Computed values

We ran transition-state theory on optB88-vdW//r²SCAN+rVV10 (no better than guessing on published processes) on the initial uptake of HfI4 after the inhibitor trimethoxy(propyl)silane (100 Pa; a full layer wherever it stays) on bare Cu(111) vs. a-HfO2 (6.7 OH/nm²) (under 10 Pa of precursor) (remark: r2SCAN+rVV10 missed its lab check on sticking probabilities; first steps on ideal surfaces, not a film's selectivity; one patch of a glass that a learned potential made; this approach missed its lab check on selectivity) and found that its log10 of the uptake rate ratio of Cu(111) to HfO2 at 150 °C is 10.8.